Computed values

DFT-r2SCAN gives Os migration by the vacancy mechanism in TiAlN2 [I41/amd] (an ordered alloy, on N's site, paired with a vacancy of N) a Bader charge of Os in the lowest-energy configuration of -2.63 e, a magnetic moment of the osmium atom in the minimum-energy configuration of 0 Bohr magnetons, a relaxation volume in the lowest-energy state of 18.7 Å^3, a shortest Os-Al distance in the lowest-energy state of 2.19 Å, a shortest Os-Ti distance in the lowest-energy state of 2.26 Å and a shortest Os-N distance in the lowest-energy state of 2.34 Å.
DFT-r2SCAN predicts that VAl3 (vanadium trialuminide) [#139] (D0₂₂, uniaxial tension along [100], other stresses relaxed) (remark: run without spin, though a magnetic state lies lower at the highest stress; past the first instability in r2SCAN) has a true tensile stress at 13.8% strain of 21.6 GPa, a true tensile stress at 15% strain of 22.0 GPa, a true tensile stress at 15.6% strain of 21.8 GPa, a true tensile stress at 16.2% strain of 19.1 GPa and a true tensile stress at 17.5% strain of -0.05 GPa.
ωB97M-V/SMD//B3LYP-D4 predicts that the aqueous reaction of OH⁻ and N(CH3)4⁺ with Si(NH2)F2-NHSiH3 (a model cluster for Si3N4) that breaks the Si–N bond (associative route in 1 M pre-associated etchant with 3 extra explicit solvent waters) (remark: this method missed its lab check; ωB97M-V's Si-N barriers are far below those from measured etch rates) has a gas-phase electronic contribution to the activation free energy at 25 °C of 167.0 kJ mol⁻¹, a continuum solvation component of the Gibbs free energy barrier at 25 °C of -100.5 kJ mol⁻¹, a zero-point energy contribution to the Gibbs free energy of activation at 25 °C of -9.0 kJ mol⁻¹, a thermal contribution to the activation enthalpy (excluding zero-point energy) at 25 °C of -3.3 kJ mol⁻¹ and a −TΔS‡ at 25 °C of 6.8 kJ mol⁻¹.
RPBE on r2SCAN geometries gives Si-site Pt in RuSi (ruthenium monosilicide) [#221] (chemical potentials bounded by the elemental phases or spontaneous vacancy formation, competing compounds not considered) (remark: not checked against measurements) a Pt impurity formation energy in the Ru-rich limit, referenced to bulk Pt of 1.71 eV and a Pt impurity formation energy in the Si-rich limit, referenced to bulk Pt of 2.18 eV.
DFT-r2SCAN predicts that a Zn atom (bonded to 4 O and 1 H; to 5 O without the defect; 2.22 Å from the defect) at an O vacancy holding one H (charge +1; as H on metal; the missing O was bonded to 2 In and 2 Zn; nearest metals In at 1.8 Å, In at 2.1 Å, Zn at 2.4 Å, Zn at 2.7 Å and Zn at 2.9 Å) in a-InGaZnO (In:Ga:Zn = 5:1:6) (remark: such values missed their lab check; a learned potential made the glass; includes a lasting rearrangement of the glass) has a C_Q (e²qQ/h) of ⁶⁷Zn of 18.8 MHz and an EFG asymmetry parameter η of 0.84.
DFT-r2SCAN predicts that a V_O–2H complex near the Al2O3/In0.5Ga0.5As(110) interface (0.3 Å inside the amorphous Al2O3 layer, measured from interface 1 with the upper (110) face of In0.5Ga0.5As) (remark: one site in one model; this method missed its lab check) has an As–H separation at charge state +2 of 1.500 Å, an ωe of the As-H stretch, charge state +2 of 2274 1/cm, an anharmonic As–H stretch-mode frequency at charge state +2 of 2206 1/cm, a harmonic ν(As-D) at q = +2 of 1619 1/cm and an As-D stretch frequency including anharmonicity, defect charge +2 of 1584 1/cm.
r2SCAN on HSE06 geometries predicts that a Ge–H defect pair (Ge_Al–H_i) in AlN (aluminum nitride) (charge +1, spin 1/2, about Cs symmetry, nucleus: Al with 4 N at 1.88 to 1.96 Å and 1 H at 1.99 Å, 1.99 Å from the atom with the most spin, mean of 2 alike) (remark: this charge is never the stable one) has a ²⁷Al quadrupolar coupling constant of 6.26 MHz and a net spin within the atom's Voronoi cell of 0.003 electrons.
LAK on r2SCAN geometries gives an O atom (bonded to 3 In and 1 Ga; to 2 In and 1 Ga without the defect; 3.15 Å from the defect) at interstitial H (charge -1; as a hydroxyl; nearest metals Zn at 2.3 Å, In at 2.4 Å, In at 2.5 Å, In at 3.0 Å and In at 3.2 Å) in a-InGaZnO (In:Ga:Zn = 3:1:1) (remark: such values missed their lab check; a learned potential made the glass; it may ionize in a larger cell; metals trap two of the electrons, and in HSE06 such forms are almost never as stable as charge +1) a ¹⁷O quadrupole coupling C_Q (eQV_zz/h) of 2.64 MHz.
r2SCAN ΔSCF predicts that a B–Na defect pair (B_Mg–Na_Mg) in MgO (magnesia) (charge 0, atom: B with 3 O at 1.40 to 1.43 Å, 2 Mg at 2.43 to 2.44 Å and 1 Na at 2.44 Å, part of the defect) (remark: such values missed their lab check, which had only other elements) has a B 1s XPS chemical shift vs. B on the Mg site (q = +1) of -0.64 eV, an initial-state contribution to the B 1s core-level shift relative to substitutional B on the Mg site in charge state +1 of -0.68 eV and a final-state contribution to the B 1s core-level shift relative to B on the Mg site in charge state +1 of 0.04 eV.
RPBE on r2SCAN geometries gives Hf solute in IrSi (iridium monosilicide) [#62] (chemical potentials bounded by the elemental phases or spontaneous vacancy formation, competing compounds not considered) (remark: the same calculation in r2SCAN missed its lab check) an Ir-rich equilibrium activation enthalpy of diffusion via V_Ir, with its most stable site as the zero of energy of 4.89 eV and a Q (V_Ir mechanism, equilibrium, Si-rich, from the most stable site) of 2.53 eV.
HSE06 on r2SCAN geometries predicts that a Zn atom (bonded to 4 O at 1.96 to 2.02 Å) in a-InGaZnO (In:Ga:Zn = 1:3:6) (quenched, defect-free, sample ID 6) (remark: such values missed their lab check; a learned potential made the glass) has a C_Q (e²qQ/h) of ⁶⁷Zn of 23.2 MHz.
ωB97M-V/C-PCM//B3LYP-D4 predicts that the aqueous cleavage of the W-O bond of WO2(OH)-OWO2OH (a cluster model of WO3) by Cl⁻ (3 further explicit waters, etchant at 1 mol/L, a path on which the metal first binds the new group) (remark: this method missed its lab check; no saddle was found, so a constrained structure stands in for it; includes the metal's uptake of water; the metal may hold too few waters; forms with a further bridge, which can be much lower, were left out) has a free energy of the second transition state (W–O bond breaking) relative to the isolated reactants at 25 °C of -47.9 kJ mol⁻¹.
r2SCAN+rVV10 predicts that the band of the antisymmetric C-H stretch of CH3 bonded to Al and Ir (the higher in wavenumber of 2 such; one mode per cell) at the reacting site before the step Cl* + AlMe2* → AlMe2Cl (earlier: AlMe2Cl monomer dissociates at its bond to Cl) on adsorbate-free Ir(111) (in-plane cell area of 1.0 nm²) (remark: not checked against measurements) has an IR intensity per cell with the field normal to the surface of 0.0 km/mol.
DFT-HSE06 predicts that Mg-site Ag in ordered Mg0.125Zn0.875Se [#216] (ordered phase of the alloy) (remark: a lower state may be missing; a further charge may be stable) has a lowest thermodynamically stable charge state of -1 e.
r2SCAN+rVV10//rev-vdW-DF2 gives the reaction CH3OH* → CH3* + OH* on Ru(10-15) precovered with 0.6 cymene per nm² (1.69 nm² cell, cymene: p-cymene) (remark: the same calculation in rev-vdW-DF2 missed its lab check on clean surfaces' barriers; the search may have missed a lower arrangement of the layer) an Ea from the adsorbed reactant of 1.65 eV, a reverse barrier height, Eb,rev, from products at infinite separation on the surface of 3.18 eV and a saddle-point energy with respect to the gaseous reactant of 0.58 eV.
rev-vdW-DF2 predicts that the band of the bend of CH bonded to two C and Ru (the 8th highest in wavenumber of 8 such; 2 modes per cell) at the reacting site after the step Ru(chd)(CO)3 → Ru(chd)(CO)2* + CO (chd = 1,3-cyclohexadiene) on OH-terminated α-cristobalite SiO2(101) with 4.9 single Si-OH groups per nm² (in-plane cell area of 1.6 nm²) (remark: not checked against measurements; the product may have lower forms) has an IR intensity per cell with the field normal to the surface of 11 km/mol.
LAK on r2SCAN geometries predicts that a Zn atom (bonded to 4 O; 2.57 Å from the defect) at interstitial H (charge +1; as a hydroxyl; nearest metals Ga at 2.4 Å, Zn at 2.6 Å, Ga at 2.7 Å, Ga at 2.9 Å and Zn at 3.0 Å) in amorphous In-Ga-Zn oxide (In:Ga:Zn = 1:3:2) (remark: such values missed their lab check; a learned potential made the glass) has a C_Q (e²qQ/h) of ⁶⁷Zn of 17.1 MHz.
rev-vdW-DF2 gives Cu(C2H4)* on Al/Cu-terminated η2-CuAl(001), Miller indices in the b < c < a setting a net Bader charge of the adsorbate of -1.44 e, a work function shift on adsorption at 1 adsorbate per 1.23 nm² of -0.09 eV and an ω_max of the adsorbate (harmonic) of 3017 1/cm.
r2SCAN + T-matrix and Boltzmann transport predicts that O-site As in corundum (aluminum oxide) (neutral charge state, 1 unpaired electron, defect concentration 1 × 10²⁰ cm⁻³, T = 300 K, RTA) (remark: this method missed its lab check; leaves out scattering by the defect's spin or reorientation) has a 50% accumulation frequency of the lattice thermal conductivity of 4.1 THz and a phonon mean free path at 50% cumulative thermal conductivity of 39 nm.
PBEsol ΔSCF on r2SCAN+rVV10 geometries gives a surface O atom (bonded to H and Zr, and to P of the adsorbate; 0.5 Å above the adsorbate-free surface's top heavy atom) beside reacted PCl3 (split into ClP (on O) and 2 × Cl (on Zr)) on monoclinic ZrO2(-111) hydroxylated to 4.5 bridged OH groups/nm² (surface coverage 0.75 nm⁻²) (remark: its lab check passed, but had no case like this; other products may be lower) an O 1s binding energy (referenced to the vacuum level of the adsorbate-free surface, calibrated to one measured line) of 537.71 eV and an O 1s chemical shift referenced to the substrate's own O 1s line of 2.88 eV.
LAK on r2SCAN geometries gives a Ga atom (bonded to 5 O; 3.75 Å from the defect) at an O vacancy (charge 0; the missing O was bonded to 2 Ga and 1 Zn; nearest metals Zn at 1.3 Å, Ga at 1.5 Å, Ga at 2.9 Å, Ga at 3.2 Å and Ga at 3.3 Å) in a-InGaZnO (In:Ga:Zn = 1:4:1) (remark: such values missed their lab check; a learned potential made the glass) a ⁷¹Ga QCC (C_Q) of 11.1 MHz.
LAK on r2SCAN geometries predicts that an O atom (bonded to 4 In; 3.62 Å from the defect) at interstitial H (charge -1; as a hydroxyl; nearest metals In at 2.6 Å, In at 2.7 Å, In at 2.8 Å, In at 2.8 Å and In at 2.9 Å) in non-crystalline In2O3 (remark: such values missed their lab check; a learned potential made the glass; metals trap two of the electrons, and in HSE06 such forms are almost never as stable as charge +1; includes a lasting rearrangement of the glass) has a ¹⁷O quadrupole coupling C_Q (eQV_zz/h) of -1.59 MHz.
DFT-r2SCAN predicts that an excess Co atom in non-crystalline ZrO2 (for q = +2, averaged over cells with only the lowest-energy site of each counted) (remark: a learned potential made the glass) has a Co Bader charge of 1.34 e and a total magnetization of 3 Bohr magnetons.
r2SCAN-D4/SMD//B3LYP-D4 gives the Si–Ge bond-breaking reaction in the etching of SiGe by aqueous HF2⁻ with NH4⁺, modeled by the Si(GeH3)3-GeH3 cluster (adduct-free direct pathway, 1 M etchant as a preformed complex, 3 added explicit waters) (remark: this method missed its lab check; the change with temperature is unreliable; ωB97M-V's barriers for Ge and SiGe are far above those from measured etch rates) a log10 of the Eyring rate constant per bond (s⁻¹) at 80 °C and 1 M preassociated etchant of -5.6.